r²SCAN+rVV10 gives Se54Sb46 glass (remark: a learned potential made the glass) an average Born dynamical charge of antimony of 2.65 e and an average Born dynamical charge of selenium of -2.26 e. r²SCAN+rVV10 predicts that Nb2O5-La2O3 glass (molar ratio 57:43) (remark: a learned potential made the glass) has an average Born dynamical charge of lanthanum of 4.41 e, an average Born dynamical charge of niobium of 5.42 e and an average Born dynamical charge of oxygen of -2.41 e.